Simulation summary

## La2YIn3 [P4/mmm, #123]
DFT-r2SCAN results
interband ε_2 at 3 eV: 8.8
interband ε_2 at 5 eV: 5.2

## Cs3MnH6 [Fm-3m, #225]
DFT-r2SCAN results
computed band gap in the semiconducting spin channel: 3.58 eV

## SrPdIO6 [C2, #5]
DFT-HSE06 results
largest sphere-integrated Pd moment magnitude: 0.57 Bohr magnetons
largest sphere-integrated O moment magnitude: 0.12 Bohr magnetons

## La6Ir3Au2 [C2/m, #12]
DFT-r2SCAN results
reflectance at 450 nm: 34 %
reflectance at 550 nm: 38 %
reflectance at 633 nm: 57 %
reflectance at 650 nm: 58 %

## Rb2KAt3 [P-3m1, #164]
r²SCAN+rVV10 results
m* of holes parallel to the (001) plane: 2.2 m0
hole effective mass along the c axis: 2.3 m0

## HfTiMnIn [P4mm, #99]
DFT-r2SCAN results
N(E_F) with SOC: 0.57 per eV per atom

## BaCd(SeO4)2 [R-3, #148]
DFT-HSE06 results
computed band gap E_g: 5.14 eV

## Li2TlCoO4 [I-42m, #121]
r²SCAN+U results
distance to the convex hull: 103 meV/atom
density ρ: 6.03 g/cc
ΔH_f (incl. SOC): -1.415 eV/atom

## KFeNbSe3 [P21/m, #11]
DFT-r2SCAN results
magnetic moment: 0.00 μB per atom

## CaRhTeO6 [P312, #149]
DFT-r2SCAN results
mean combined spin moment of each Rh atom and the polarization it induces: 1 Bohr magnetons

## Ba2CaGa3Sn4 [P-4m2, #115]
DFT-r2SCAN results
λ at the reflectance dip: 480 nm
reflectivity at the dip: 52 %

## Rb2KGdI6 [C2, #5]
DFT-HSE06 results
computed minimum direct energy gap: 4.33 eV
bandgap calculated with spin–orbit coupling (SOC): 3.78 eV